Calculated properties

compound & system & method & remark & shortest Hf–O bond length [Å] & longest Hf-O bond distance [Å] & hafnium–oxygen bond distance to the adsorbate [Å] \\
\hline
clean monoclinic HfO2(-111) surface & surface Hf atom (bonded to 6 O, and to O of the adsorbate; 1.3 Å below the adsorbate-free surface's top heavy atom; one of 2 alike) beside intact adsorbed hexafluoroacetylacetone (enol), coverage 0.76 per nm² & r2SCAN+rVV10 & at best metastable, as a reacted form is lower & 2.11 & 2.23 & 2.09 \\